Computed values

LuRe6Sn6 (P6/mmm), +2.4% biaxial strain in the (0001) plane
functional: DFT (PBEsol)
remark: doubtful
elastic strain energy: 22.88 meV per atom